Simulation summary

When a C atom (bonded to H and 2 C; one of 4 alike) of intact adsorbed RuCp2 on clean (001) face of TiSi2 in the C54 structure (coverage = 0.64/nm2) is calculated with r²SCAN ΔSCF on r²SCAN+rVV10 geometries (remark: not checked against measurements; the thin slab distorts; the surface is metastable, as it has a lower form; partly dissociated, with a bond stretched by over 18%; a charge-transfer final state, so the main line may lie higher), the core-level C 1s binding-energy shift (relative to C bonded to H, 2 C and Ru in gaseous RuCp2, after adding the adsorbate-free surface's work function) is -2.16 eV and the final-state (screening) part of the C 1s shift (relative to C bonded to H, 2 C and Ru in gaseous RuCp2, after adding the adsorbate-free surface's work function) is -1.85 eV. We ran PBEsol ΔSCF on r²SCAN+rVV10 geometries on a C atom (in C2H6Al; bonded to 3 H and Al; one of 2 alike) of reacted AlHMe2 (inserted into a surface Si-Si bond) on H-terminated Si(100)-(2×1) (one H per dimer atom) (coverage = 0.85/nm2) (remark: not checked against measurements; other products may be lower) and found that its core-level C 1s binding-energy shift (relative to C bonded to 3 H and Al in gaseous AlHMe2) is -1.67 eV. When a C atom (in C2H7O3Si; bonded to 3 H and O; one of 2 alike) of the adsorbed product of the step O-Si(nPr)(OMe)2* + H2O → O-Si(OH)(OMe)2* + C3H8 (earlier: Si(nPr)(OMe)3 binds at O-H and loses OMe as MeOH) on α-cristobalite SiO2(101) with 4.9 single silanols per nm² (coverage 0.61 per nm²) is calculated with r²SCAN ΔSCF on r²SCAN+rVV10 geometries (remark: not checked against measurements; the product may have lower forms), the core-level C 1s binding-energy shift (relative to C bonded to 3 H and O in gaseous Si(nPr)(OMe)3) is -0.16 eV, the initial-state part of the C 1s shift (relative to C bonded to 3 H and O in gaseous Si(nPr)(OMe)3) is 0.42 eV and the final-state (screening) part of the C 1s shift (relative to C bonded to 3 H and O in gaseous Si(nPr)(OMe)3) is -0.58 eV. We ran PBEsol ΔSCF on r²SCAN+rVV10 geometries on a C atom (in C7H9Ru; bonded to 3 H and C) of the adsorbed product of the step Ru(EtCp)2 → Ru(EtCp)* + EtCp* on Ru(0001) slab with an ordered (2×2) overlayer of O adatoms in threefold hcp positions (¼ monolayer) (coverage = 0.99/nm2) (remark: not checked against measurements; the product may have lower forms) and found that its core-level C 1s binding-energy shift (relative to C bonded to 3 H and C in gaseous Ru(EtCp)2, after adding the adsorbate-free surface's work function) is -0.18 eV.